{"compound": "4H-SiC", "space_group": "P63mc", "system": "C on Si's site next to Cl on C's site, in its lowest form at each charge", "method": "HSE", "remark": "not checked against measurements", "formation energy relative to the unstrained crystal at -1.5% hydrostatic volume strain, charge +1, Fermi energy at the valence band edge [meV]": 26, "formation energy relative to the unstrained crystal at +1.5% hydrostatic volume strain, charge +1, Fermi energy at the valence band edge [meV]": -31, "change in defect formation energy at -2% biaxial strain in the (001) plane for charge state +1, with the Fermi level at the VBM [meV]": 229, "change in defect formation energy at +2% biaxial strain in the (001) plane for charge state +1, with the Fermi level at the VBM [meV]": -141, "change in defect formation energy at -1% strain under uniaxial stress along [100] for charge state +1, most favorable orientation, Fermi level at the VBM [meV]": 12, "change in defect formation energy at +1% strain under uniaxial stress along [100] for charge state +1, most favorable orientation, Fermi level at the VBM [meV]": -54}
{"compound": "gaseous BCl2(hmds)", "system": "name: (bis(trimethylsilyl)amino)dichloroborane", "method": "binary-encounter-Bethe (BEB) theory on Hartree-Fock orbitals with an ωB97M-V threshold", "remark": "not checked against measurements", "electron-impact ionisation rate coefficient for Maxwellian electrons at kT = 2 eV [m³/s]": 4.7e-16, "electron-impact ionisation rate coefficient for Maxwellian electrons at kT = 3 eV [m³/s]": 4.7e-15, "electron-impact ionisation rate coefficient for Maxwellian electrons at kT = 5 eV [m³/s]": 3.6e-14, "electron-impact ionisation rate coefficient for Maxwellian electrons at kT = 10 eV [m³/s]": 2.1e-13}
{"compound": "polar orthorhombic Hf0.5Zr0.5O2 (space group 29) with a cation-site Ti fraction of 12.5%", "system": "polar-phase (001) in-plane lattice, ε∥ = +2%, this phase in its lowest-energy epitaxial orientation, single quasirandom Hf14Zr14Ti4O64 supercell", "method": "GGA-PBEsol", "remark": "not checked against measurements", "energy referenced to the polar Pca21 film [meV per formula unit]": -12.2}
{"compound": "gas-phase reaction of ZrF4 with HN(CH3)2 to form Zr(N(CH3)2)F3 by proton transfer and HF elimination", "method": "transition-state theory with Eckart tunneling on CCSD(T)//ωB97X-D3(BJ)", "remark": "the same calculation in ωB97M-V missed its lab check on rates; its basis overbinds saddles with such heavy atoms, so the barrier is probably too low", "decadic logarithm of the reaction rate constant in cm³ per molecule per second at 100 °C in the high-pressure limit": -23.0, "decadic logarithm of the reaction rate constant in cm³ per molecule per second at 200 °C in the high-pressure limit": -20.8, "decadic logarithm of the reaction rate constant in cm³ per molecule per second at 300 °C in the high-pressure limit": -19.4, "decadic logarithm of the reaction rate constant in cm³ per molecule per second at 400 °C in the high-pressure limit": -18.3}
{"compound": "cubic TaC", "space_group": "No. 225", "system": "unsupported (100) film with a thickness of 1.12 nm, made, 5 atomic layers thick, [011] transport direction, T = 300 K", "method": "PBEsol + non-self-consistent spin-orbit coupling on rescaled r2SCAN geometries", "remark": "not checked against measurements", "ballistic conductance per unit width [G₀/nm]": 14.5, "ballistic conductance per unit cross-sectional area [×10¹⁵ S/m²]": 1.01, "ratio of ballistic conductance per cross-sectional area to that of the bulk": 0.933, "relative conductivity σ/σ_bulk (constant-τ approximation, same τ for both)": 0.770}
{"compound": "H interstitial in an amorphous In-Ga mixed oxide (In:Ga = 1:1 by moles of metal)", "system": "site-averaged", "method": "DD-PBE0 + transition-state theory with r2SCAN prefactors", "remark": "a learned potential made the glass; not checked against measurements; leaves out hops that are too fast for the theory, which lowers the mean", "log10 of the proton hop rate (s⁻¹) to another O, lowest-barrier hop, charge state +1, 400 °C": 7.8}
{"compound": "RhF6 adsorbed on H-precovered Rh(111) with 9.9 H atoms per nm²", "system": "slab area 1.01 × 10⁻¹⁴ cm² per cell", "method": "rev-vdW-DF2", "net Bader charge of the adsorbate [e]": -1.26, "work-function difference between the surface with and without the adsorbate [eV]": 2.15, "maximum harmonic vibrational wavenumber of the adsorbate [cm-1]": 634}
{"compound": "transfer of CH3N(CH2)CH2CH2N(CH3)CH3 from adsorbed Ni(CH3N(CH2)CH2CH2N(CH3)CH3) onto the Al-terminated Ni2Al3(10-11) surface leaving Ni as an adatom", "method": "harmonic transition-state theory on r2SCAN+rVV10//rev-vdW-DF2", "remark": "the same calculation in rev-vdW-DF2 missed its lab check on barriers; the surface itself rearranges", "base-10 logarithm of the forward reaction rate constant in s⁻¹ at 200 °C": 0.2, "base-10 logarithm of the forward reaction rate constant in s⁻¹ at 300 °C": 2.5, "base-10 logarithm of the forward reaction rate constant in s⁻¹ at 400 °C": 4.0}
{"compound": "sapphire (Al2O3)", "system": "interstitial Ta atom (Ta_i), charge +2, spin 1/2, about Ci symmetry, nucleus: Al with 6 O at 1.82 to 2.02 Å, 3.71 Å from the atom with the most spin, mean of 4 alike", "method": "r2SCAN on HSE06 geometries", "remark": "this charge is never the stable one; the isotropic part lacks core polarization", "²⁷Al isotropic hyperfine coupling constant [MHz]": 9.91, "b(²⁷Al) = (A∥ − A_iso)/2 [MHz]": 0.79}
{"compound": "amorphous indium gallium zinc oxide with an atomic ratio of In:Ga:Zn = 1:3:2", "system": "metal with a share of the trapped electrons at interstitial H (charge -1; with two electrons trapped on metals)", "method": "HSE06 on r2SCAN geometries", "remark": "such values missed their lab check, which had only other elements; a learned potential made the glass; some sites may ionize in a larger cell; some sites include a lasting rearrangement of the glass; most sites are probably less stable than at charge +1", "absolute value of C_Q(¹¹⁵In), averaged over 27 In-occupied sites [MHz]": 332, "minimum magnitude of the ¹¹⁵In quadrupolar coupling constant C_Q over 27 In sites [MHz]": 121, "upper end of the range of ¹¹⁵In C_Q magnitudes at 27 indium sites [MHz]": 539, "¹¹⁵In NQCC (C_Q) magnitude scatter (1σ, N = 27 In sites) [MHz]": 109, "mean absolute ¹¹⁵In NQCC (C_Q) for the 7 sites with 3 O in the first coordination shell [MHz]": 330, "mean absolute ¹¹⁵In NQCC (C_Q) for the 13 sites with 4 O in the first coordination shell [MHz]": 326}
{"compound": "polar orthorhombic (Pca21) ZrO2 with Al on 6.25% of the cation sites and compensating vacancies on 1.56% of the O sites, with the dopants filling adjacent cation planes in turn, normal to the polar phase's c axis", "system": "stress-free, Zr30Al2O63 cell", "method": "GGA-PBEsol", "direction-averaged clamped-strain static permittivity": 26.4, "εaa(0) at fixed strain, a being the long axis": 22.1, "strain-clamped static dielectric constant εbb": 28.4, "εc at fixed strain (static, polar axis)": 28.7}
{"compound": "W", "space_group": "Im-3m", "system": "Ar on W's site at the 1/2⟨111⟩ screw dislocation, Burgers vector 1/2⟨111⟩, line along ⟨111⟩, one defect per 8.2 Å of line", "method": "RPBE on PBEsol geometries", "remark": "the same calculation in r2SCAN missed its lab check", "dislocation binding energy Eb (Eb > 0 means attraction) [eV]": 1.51}
{"compound": "bare Cu(100)", "system": "surface Cu atom (bonded to 8 Cu, and to Cl of the adsorbate; 0.1 Å above the adsorbate-free surface's top heavy atom; one of 2 alike) beside intact adsorbed BCl3, coverage 0.99 per nm²", "method": "r2SCAN on r2SCAN+rVV10 geometries", "Cu Bader charge (ground state) [e]": 0.12, "Bader charge on Cu in the core-hole state, including the charge of the hole [e]": 0.60}
{"compound": "Ir interstitial in a-SiOCN with 11% H", "system": "charge state q = -1, lowest-energy site per supercell, averaged over supercells", "method": "r²SCAN", "remark": "the glass is a bond-switching model", "atoms-in-molecules (AIM) charge on Ir [e]": -0.81, "net magnetic moment (spin) [Bohr magnetons]": 0.0}
{"compound": "organosilicate glass (SiCOH) with 25% of the bridging O atoms replaced by CH2 (Si32C16O48H32 supercell)", "system": "reaction Si-C + CH3OH → Si-OCH3 + H-C of one molecule with one Si-C bond, at the transition state for a single 1.86 Å bond selected for its low TS energy, attacked Si coordinated by 3 O and 1 C, leaving C by 2 H and 2 Si at 108°, 111° and 114° to that bond", "method": "r2SCAN+rVV10", "remark": "the glass is a bond-switching model", "imaginary wavenumber ν̃‡ with the spectator glass atoms fixed [cm-1]": 1038, "Si–C distance for the scissile bond (attacked to departing atom) [Å]": 2.31, "distance of the molecule's oxygen atom from the attacked silicon atom [Å]": 1.84, "separation of the migrating hydrogen from the molecule-derived oxygen [Å]": 1.20, "distance of the transferred hydrogen atom from the leaving carbon atom [Å]": 1.37}
{"compound": "the gas-phase protolysis GeH4 + (CH3)2NNH2 → GeH3NHN(CH3)2 + H2", "method": "r2SCAN-D4//ωB97X-D3(BJ)", "remark": "the same calculation in ωB97M-V missed its lab check on activation energies", "activation enthalpy at 298 K relative to the separated reactants on the singlet surface [kJ mol⁻¹]": 186.3}
{"compound": "fluorinated (-111) face of monoclinic-phase HfO2 carrying 18.3 fluorine atoms per square nanometer", "system": "surface Hf atom (bonded to 7 O and F; 5.5 Å below the adsorbate-free surface's top heavy atom) beside intact adsorbed HfI4, surface coverage 0.76 nm⁻²", "method": "r2SCAN on r2SCAN+rVV10 geometries", "remark": "the surface is metastable, as it has a lower form; at best metastable, as a reacted form is lower; a bond of the surface opens", "Hf Bader charge (ground state) [e]": 2.66, "Bader charge on Hf in the core-hole state, including the charge of the hole [e]": 2.82}
{"compound": "gas-phase proton-transfer reaction RuHCl(CO)3 + H2 → RuH2(CO)3 + HCl", "method": "ωB97X-D3(BJ)", "reaction entropy ΔSr (298 K, 1 bar) [J/(mol K)]": 25.6, "ΣZPE(products) − ΣZPE(reactants) [kJ mol⁻¹]": 6.1}
{"compound": "amorphous indium gallium zinc oxide with an atomic ratio of In:Ga:Zn = 1:2:1", "system": "O atom (of those within 4 Å) whose 1s level changes most at an O vacancy (charge +2)", "method": "r2SCAN with half a core hole", "remark": "such values missed their lab check; a learned potential made the glass; some sites aren't minima in HSE06; some sites include a lasting rearrangement of the glass", "photon energy at which the O K-edge absorption cross-section rises to 0.25 Mb (mean of 34 sites, 1 eV broadening, calibrated on the experimental ZnO peak) [eV]": 532.05, "O K-edge XANES onset energy (minimum across 34 sites, 0.25 Mb cross-section criterion, 1 eV broadening, energy scale aligned with the measured ZnO peak) [eV]": 530.58, "highest O K-edge XAS onset energy among 34 sites (at a cross section of 0.25 Mb, broadened by 1 eV, aligned to the experimental ZnO peak) [eV]": 533.25, "1σ scatter of the O K-edge XAS onset over 34 sites [eV]": 0.59, "mean O K-edge absorption threshold energy over the 6 sites coordinated to 2 Ga and 1 Zn (defined at 0.25 Mb, 1 eV broadening, energy axis calibrated on the measured ZnO peak) [eV]": 532.53, "mean O K-edge absorption threshold energy over the 3 sites coordinated to 2 Ga and 2 Zn (defined at 0.25 Mb, 1 eV broadening, energy axis calibrated on the measured ZnO peak) [eV]": 532.46}
{"compound": "first intermediate in the aqueous cleavage of the Si-O bond of SiF3-OAl(OH)3⁻ (a cluster model of a silicate of Al) by HF with H3O⁺", "system": "3 further explicit waters, etchant at 1 mol/L, its parts already together, associative path; at this point: adduct", "method": "B3LYP-D4/C-PCM", "internuclear distance of the scissile Si–O bond to the leaving group [Å]": 1.594}
{"compound": "wurtzite AlN", "space_group": "P63mc", "system": "B on Al's site next to a vacancy of N, charge 0, spin 1/2, about Cs symmetry, nucleus: Al with 4 N at 1.88 to 1.91 Å, 2.87 Å from the atom with the most spin, mean of 2 alike, the higher in isotropic coupling's size of 2 such", "method": "HSE", "²⁷Al CQ [MHz]": 1.75, "EFG asymmetry (Vxx − Vyy)/Vzz": 0.57, "∫(ρ↑ − ρ↓) dV over the atom's Voronoi cell [electrons]": 0.017, "s-projected spin magnetization within the atom's PAW sphere [electrons]": 0.004, "p-orbital spin population in the atom's PAW sphere [electrons]": 0.004, "d contribution to the site's PAW-sphere spin magnetisation [electrons]": 0.003}
{"compound": "ZnSe (F-43m) with Br on 3.12% of the Se sites (6.9×10²⁰ cm⁻³)", "system": "periodic array of neutral dopants, at the undoped r2SCAN lattice, no spin-orbit coupling", "method": "LAK on r2SCAN geometries", "remark": "the same calculation in HSE06 missed its lab check; the sampled k-points may miss some valleys", "Fermi level relative to the valence band maximum [eV]": 3.368, "optical band gap widening [eV]": 1.169, "electron optical effective mass [m_0]": 0.407, "intraband plasma frequency [eV]": 1.53}
{"compound": "amorphous Ga-Zn oxide (Ga:Zn = 5:1)", "system": "Ga atom (bonded to 4 O; 2.25 Å from the defect) at an O vacancy (charge +2; the missing O was bonded to 3 Ga; nearest metals Ga at 2.3 Å, Ga at 2.3 Å, Ga at 2.9 Å, Ga at 3.0 Å and Zn at 3.3 Å)", "method": "HSE06 on r2SCAN geometries", "remark": "such values missed their lab check; a learned potential made the glass; includes a lasting rearrangement of the glass", "quadrupole interaction constant C_Q of the ⁷¹Ga nucleus [MHz]": 36.6}
{"compound": "zinc blende InP", "space_group": "No. 216", "system": "complex formed by C incorporated on the P sublattice and the P vacancy (CP–VP), charge 0, C1 symmetry, atom: the defect's C, with 4 In as neighbours", "method": "r²SCAN", "largest eigenvalue of the on-site force-constant matrix (all other atoms held fixed) [eV/Å²]": 13.4, "intermediate principal value of the onsite force-constant tensor Φii (all other atoms clamped) [eV/Å²]": 11.8, "self-force constant along the softest principal axis with the rest of the lattice frozen [eV/Å²]": 9.63}